First-principles data

## Y on W's site in amorphous WN, mean over sites
RPBE on r²SCAN geometries results
remark: not checked against measurements; a learned potential made the glass; only 2 sites gave a value; sites were chosen for an easy hop of the host's atom
barrier to hop into a neighbouring W vacancy: 0.35 eV
activation energy of the vacancy hop relative to W's own (barrier difference less binding): -1.08 eV